First-principles data

conversion of surface-bound CH$_{3}$CH$_{2}$I to surface-bound C$_{2}$H$_{5}$ and one I adatom on Rh(111) with acac preadsorbed at an areal density of 1.9 nm⁻², 1.57 nm² cell, acac: acetylacetonate by rev-vdW-DF2 (remark: not checked against measurements) => energy change of the surface reaction, each species adsorbed on its own -1.44 eV